CH3CH2OH(ads) → CH2CH2OH(ads) + H(ads) on Ru(0001) at a CO precoverage of 9.8 nm⁻², in-plane cell area 1.02 nm²
functional: harmonic transition-state theory on rev-vdW-DF2
remark: this method missed its lab check on clean surfaces' barriers
log10(k_f/s⁻¹) at 200 °C: 2.3
log10(k_f/s⁻¹) at 300 °C: 4.0
log10(k_f/s⁻¹) at 400 °C: 5.3
log10 of the reverse rate constant in s⁻¹ at 300 °C, per site at unit coverages: 3.8

dissociation of adsorbed SiH2Cl2 into adsorbed SiHCl2 and H on PF3-precovered Ni/Si-terminated NiSi(111) (2.6 PF3/nm²), in-plane cell area 1.16 nm²
functional: harmonic transition-state theory on RPBE//rev-vdW-DF2
remark: the barrier may be too high, as the path starts above the reactants' lowest state; the layer rearranges into a higher form than its reference, and a lower one may exist; the reactant is unbound in this method, so this means little
log10(k_f/s⁻¹) at 200 °C: 0.5
log10(k_f/s⁻¹) at 300 °C: 2.6
log10(k_f/s⁻¹) at 400 °C: 4.0

reaction AlH(Me-amd)* → AlH* + Me-amd* on Al-terminated NiAl(100), Me-amd: N,N'-dimethylacetamidinate
functional: harmonic transition-state theory on optB88-vdW//rev-vdW-DF2
remark: the same calculation in rev-vdW-DF2 missed its lab check on barriers
log10(k_f/s⁻¹) at 200 °C: 6.1
log10(k_f/s⁻¹) at 300 °C: 7.5
log10(k_f/s⁻¹) at 400 °C: 8.5
log10 of the reverse rate constant in s⁻¹ at 300 °C, per site at unit coverages: 4.6

the reaction SiHOC(CH3)(CHC(CH3)(O))* → SiOC(CH3)(CHC(CH3)(O))* + H* on Ir(100)
functional: harmonic transition-state theory on RPBE//rev-vdW-DF2
remark: the barrier may be far too high, as the top wasn't joined to the reactant; no saddle, as the path falls straight to the products
log10(k_f/s⁻¹) at 200 °C: 9.2
log10(k_f/s⁻¹) at 300 °C: 10.1
log10(k_f/s⁻¹) at 400 °C: 10.6
log10 of the reverse rate constant in s⁻¹ at 300 °C, per site at unit coverages: 3.8

reaction Rh(C2H4)2(acac)* + O* → Rh(C2H4)2* + CH3C(O)2CHC(CH3)O* on Rh(211) precovered with 7.9 O per nm², 1.78 nm² cell, acac: acetylacetonate
functional: harmonic transition-state theory on RPBE//rev-vdW-DF2
remark: the surface itself rearranges; the layer rearranges into a higher form than its reference, and a lower one may exist; the barrier may be too high, as the path starts above the reactants' lowest state; only an estimate, as no saddle converged; may be too fast, as any rise to the separated fragments isn't counted
log10 of the forward reaction rate per site in s⁻¹ at unit coverages and 200 °C: -29.6
log10 of the forward reaction rate per site in s⁻¹ at unit coverages and 300 °C: -22.2
log10 of the forward reaction rate per site in s⁻¹ at unit coverages and 400 °C: -16.9

NO* dissociation to N* and O* on the Al/Ru-terminated RuAl(110) surface
functional: harmonic transition-state theory on RPBE//rev-vdW-DF2
log10(k_f/s⁻¹) at 200 °C: 5.6
log10(k_f/s⁻¹) at 300 °C: 6.8
log10(k_f/s⁻¹) at 400 °C: 7.5
log10 of the reverse rate constant in s⁻¹ at 300 °C, per site at unit coverages: -6.4

reaction SiH4* → SiH3* + H* on Si-terminated CoSi2(111) precovered with 2.7 Me-amd per nm², 1.49 nm² cell, Me-amd: N,N'-dimethylacetamidinate
functional: harmonic transition-state theory on optB88-vdW//rev-vdW-DF2
remark: the same calculation in rev-vdW-DF2 missed its lab check on clean surfaces' barriers; the layer rearranges into a lower form than its reference; the layer has a lower arrangement that the search missed; counts from the reactant's rearranged layer
log10(k_f/s⁻¹) at 200 °C: 1.6
log10(k_f/s⁻¹) at 300 °C: 3.3
log10(k_f/s⁻¹) at 400 °C: 4.5
log10 of the reverse rate constant in s⁻¹ at 300 °C, per site at unit coverages: -3.3

the reaction MoH2Cp2* → MoH2(cyclo[CCHCHCHCH])(Cp)* + H* on Mo(321) precovered with 10.8 NH per nm², 1.67 nm² cell
functional: harmonic transition-state theory on rev-vdW-DF2
remark: this method missed its lab check on clean surfaces' barriers; a pose with a barely broken bond is lower; an adsorbed state may be short-lived; may be too fast, as any rise to the separated fragments isn't counted
log10(k_f/s⁻¹) at 200 °C: 4.5
log10(k_f/s⁻¹) at 300 °C: 5.7
log10(k_f/s⁻¹) at 400 °C: 6.6

elementary step Al(CH3CH(CH2)CH3)2(CH2CHCH2)* → Al(CH3CH(CH2)CH3)2* + CH2CHCH2* on the Al-terminated Ni2Al3(10-11) surface
functional: harmonic transition-state theory on optB88-vdW//rev-vdW-DF2
remark: the same calculation in rev-vdW-DF2 missed its lab check on barriers
log10(k_f/s⁻¹) at 200 °C: 12.4
log10(k_f/s⁻¹) at 300 °C: 12.5
log10(k_f/s⁻¹) at 400 °C: 12.6
log10 of the reverse rate constant in s⁻¹ at 300 °C, per site at unit coverages: 7.6
log10 of the reactive sticking probability at 300 °C: 0.0

elementary step Al(CH3)2Cl2(ads) + Cu(ads) → Al(CH3)Cl2(ads) + Cu(CH3)(ads) on θ-CuAl2(101) (Al/Cu termination)
functional: harmonic transition-state theory on rev-vdW-DF2
remark: this method missed its lab check on barriers; a lower path, on which other bonds change too, may exist
log10 of the forward reaction rate per site in s⁻¹ at unit coverages and 200 °C: 1.1
log10 of the forward reaction rate per site in s⁻¹ at unit coverages and 300 °C: 3.2
log10 of the forward reaction rate per site in s⁻¹ at unit coverages and 400 °C: 4.7
log10 of the reverse rate constant in s⁻¹ at 300 °C, per site at unit coverages: 2.7

reaction Al(C2H5)(Cp)* → Al(Cp)* + C2H5* on Al-terminated D023-ZrAl3(110)
functional: harmonic transition-state theory on rev-vdW-DF2
remark: this method missed its lab check on barriers; no saddle, as the path falls straight to the products
log10(k_f/s⁻¹) at 200 °C: 12.8
log10(k_f/s⁻¹) at 300 °C: 12.8
log10(k_f/s⁻¹) at 400 °C: 12.7
log10 of the reverse rate constant in s⁻¹ at 300 °C, per site at unit coverages: 11.1

reaction AlH3(N(CH3)3)* → AlH2(N(CH3)3)* + H* on Al-terminated Al3Ti(110) precovered with 15.0 F per nm², in-plane cell area 1.4 nm²
functional: harmonic transition-state theory on r2SCAN+rVV10//rev-vdW-DF2
remark: the same calculation in rev-vdW-DF2 missed its lab check on clean surfaces' barriers; the surface itself rearranges; the layer rearranges into a lower form than its reference; an adsorbed state may be short-lived; it may split as it lands; the layer has a lower arrangement that the search missed; the barrier may be far too high, as the path may not begin at the reactant's lowest pose; counts from the reactant's rearranged layer; the top may be too high, as its layer is in a higher form than the reactant's; may include a further rebuilding of the surface; may be too fast, as any rise to the separated fragments isn't counted
log10(k_f/s⁻¹) at 200 °C: 1.4
log10(k_f/s⁻¹) at 300 °C: 3.1
log10(k_f/s⁻¹) at 400 °C: 4.4

reaction Rh(CH2CHCH2)* → Rh* + CH2CHCH2* on Si-terminated MnP-type RhSi(011) (axes b < a < c) precovered with 15.2 Si per nm², in-plane cell area 1.58 nm²
functional: harmonic transition-state theory on RPBE//rev-vdW-DF2
remark: the saddle has no imaginary mode on a rigid slab; the surface itself rearranges
log10(k_f/s⁻¹) at 200 °C: 10.1
log10(k_f/s⁻¹) at 300 °C: 10.6
log10(k_f/s⁻¹) at 400 °C: 11.0
log10 of the reverse rate constant in s⁻¹ at 300 °C, per site at unit coverages: 10.9